{"compound": "bare α-quartz SiO2(0001), closed by siloxane bridges", "system": "C atom (in C3H8N; bonded to 2 H, C and N) of the adsorbed product of the step Hf(NEtMe)4 → Hf(NEtMe)3* + NEtMe*, coverage 0.70 per nm²", "method": "r²SCAN+rVV10", "remark": "the product may have lower forms", "C-H bond distance [Å]": 1.08, "r(C-C) [Å]": 1.52, "C-N bond distance [Å]": 1.56, "vertical position with respect to the top non-H surface atom prior to adsorption [Å]": 1.9}